DFT results

Al2Cu3La (P6/mmm); PET-OMat-S (machine-learned potential); formation energy: -0.31 eV per atom